At the r²SCAN level, LaY2BiTa2O12 in P2/c shows a r2SCAN work of adhesion to Ag(111) of 1.43 J m⁻².

According to r²SCAN, tetragonal double perovskite TaYBa2O6 (partner: Ag(111)) has a r2SCAN work of adhesion to Ag(111) of 0.39 J m⁻² and a wetting ratio W_ad/2γ with Ag(111) (r²SCAN) of 0.22.